DFT results

* ordered Cd₀.₁₂₅Zn₀.₈₇₅Se [F-43m], Li(Cd): DD-RSH-CAM (remark: further charges may be stable) (+1/−1) charge transition level above the VBM 0.21 eV, (+1/−1) charge transition level below the CBM 2.61 eV